Calculated properties

amorphous Si3N4 surface with 4.3 NH2 nm⁻² and 4.3 NH nm⁻², reaction N-H* + SiH(NMe2)3 → N-Si(NMe2)3* + H2 (SiH(NMe2)3 = tris(dimethylamino)silane), 1.16 nm² cell / r2SCAN+rVV10 (remark: its edge-sharing tetrahedra may be unusually reactive; one patch of a glass that a learned potential made; the slab has a lower form) / length of the new Si-N bond in the product 1.71 Å
model SiOCH: methylated a-SiO2, 2.8 Si-CH3 nm⁻², 1.4 OH nm⁻², reaction OH* + pyrrole → NC4H4* + H2O, 1.45 nm² cell / r2SCAN+rVV10 (remark: one patch of a glass that a learned potential made; the slab may have a lower form) / length of the new Si-N bond in the product 1.72 Å